First-principles data

hexagonal ScAl$_{2}$ (P6/mmm); RPA@r2SCAN; formation energy: -0.5 eV/atom; vs experiment: ScAl2 (Fd-3m): formation enthalpy -141.6 kJ/mol (reaction calorimetry)
purple plague (AuAl2) (Fm-3m); PET-OMAD-S (machine-learned potential); lowest optical phonon at the zone centre (negative if imaginary): 221.4 cm⁻¹
tetragonal Na$_{3}$NiO$_{2}$ (P4$_{2}$/mnm), NM calculation; mBEEF (remark: doubtful: the average over energy may be far from the value at the Fermi level itself, and can even change the other way); density of states within about 0.4 eV of the Fermi level: 0.925 states/eV per atom
cubic MnCr$_{4}$Al (F-43m); PBEsol (remark: without LO-TO splitting); highest zone-center phonon frequency: 405 cm-1
CdZn4S2Se3 (R3m), +2.4% biaxial strain in the (0001) plane; r²SCAN; hole mass (harmonic mean over directions): 0.425 m_e; energy relative to the unstrained cell: 9.698 meV/atom; mean in-plane stress, positive in tension: 2.867 GPa
rhombohedral InGa$_{5}$BSb$_{7}$ (R3m); PBEsol; density of states within about 0.4 eV of the Fermi level: 0.078 states/eV per atom
tetragonal Sc$_{4}$In$_{3}$N$_{7}$ (I4/mmm), I4/mmm site ordering, fraction of unlike pairs = 19%; r²SCAN; calculated band gap: 0.6 eV
2H-Si, +1.5% shear, axes [11-20] and [0001]; LDA; energy relative to the unstrained cell: 0.673 meV/atom; shear stress: 0.734 GPa